Within PBEsol, a (100)-oriented film of F6 Mn1 Na1 Rb2 (~12 Å thick, outermost F replaced by H) is found to have a height between the outermost atoms of 11.49 Å and a distance from a replaced site to the nearest atom of the rest of the film of 1.603 Å.
Ti_Te⁰ (next to 3 Hf) in a sheet of Hf2 Se2 Te4 Ti1 (27-atom simulation cell) was studied in r²SCAN, where its height between the outermost atoms equals 3.779 Å, its mean outward shift of the defect site's first shell of neighbours equals 0.328 Å and its largest shift of a host atom equals 0.387 Å.
A neutral Te vacancy (next to 3 Pd and 1 Ta) in a sheet of TaPdNiTe3 (36-atom cell) was studied in PBEsol, where its height between the outermost atoms equals 4.146 Å, its mean outward shift of the defect site's first shell of neighbours equals -0.053 Å and its largest shift of a host atom equals 0.287 Å.
A (010)-oriented film of F4 Mg1 Pd1 (t_film ≈ 13 Å, surface ∥ parent {110}_tet, H replacing the outermost F) was studied in PBEsol, where its height between the outermost atoms equals 12.11 Å and its distance from a replaced site to the nearest atom of the rest of the film equals 1.950 Å.
Within PBEsol, Va_U⁰ in a sheet of I1 N1 U1 (24-atom simulation cell) is found to have a height between the outermost atoms of 5.966 Å, a mean outward shift of the defect site's first shell of neighbours of 0.218 Å and a largest shift of a host atom of 0.219 Å.
Within r²SCAN, Ga substituting for W in a sheet of WSeTe (12.5% Ga) is found to have a height between the outermost atoms of 3.736 Å, a mean distance from the doped site to its 8 nearest neighbours of 2.888 Å and a change in area per atom of 3.333 %.
Within HSE06, Va_Hf⁰ (site 1 of 2) in a sheet of Hf3 Pt1 S8 (36-atom simulation cell) is found to have a height between the outermost atoms of 3.719 Å, a mean outward shift of the defect site's first shell of neighbours of -0.329 Å and a largest shift of a host atom of 0.846 Å.
Within r²SCAN, a neutral Se vacancy in a sheet of BSe (36-atom cell) is found to have a height between the outermost atoms of 3.574 Å, a mean outward shift of the defect site's first shell of neighbours of 0.103 Å and a largest shift of a host atom of 0.103 Å.
Va_Ge⁰ in a sheet of Ge6 Se8 Sn1 (30-atom simulation cell) was studied in PBEsol, where its height between the outermost atoms equals 4.064 Å, its mean outward shift of the defect site's first shell of neighbours equals 0.053 Å and its largest shift of a host atom equals 0.944 Å.
Within HSE06, Va_Te⁰ in a sheet of Mo2 Se3 Te1 (36-atom simulation cell) is found to have a height between the outermost atoms of 3.659 Å, a mean outward shift of the defect site's first shell of neighbours of -0.045 Å and a largest shift of a host atom of 0.163 Å.
A neutral Ga vacancy (next to 1 Ga, 2 S and 1 Se) in a sheet of Ga2SeS (32-atom cell) was studied in r²SCAN, where its height between the outermost atoms equals 5.027 Å, its mean outward shift of the defect site's first shell of neighbours equals -0.282 Å and its largest shift of a host atom equals 1.365 Å.
Within r²SCAN, Va_Ge⁰ in a sheet of Al1 Ge1 Te3 (40-atom simulation cell) is found to have a height between the outermost atoms of 3.641 Å, a mean outward shift of the defect site's first shell of neighbours of -0.466 Å and a largest shift of a host atom of 1.163 Å.